Calculated properties

Compound	Symmetry	Theory	Remark	Result
KTlO₂	#166	r2SCAN+SOC	The undoped crystal's own electrons and holes change the coefficient by 10 μV/K or more up to 10¹⁸ per cm³ at 900 K, and the second set's often at heavier doping and lower temperature too. Those values hang on the gap, and on giving electrons and holes the same relaxation time. r2SCAN usually makes a gap too narrow. HSE06 gives these bands a gap of 2.04 eV	intrinsic S at T = 900 K (DOS scattering model) -658 uV/K
LiSr₄Si₄N₈F	#104	r2SCAN	signs depend on the cell's orientation	electronic term of the EO tensor element r13 -0.07 pm/V; electronic term of the EO tensor element r51 -0.07 pm/V; electronic term of the EO tensor element r33 0.06 pm/V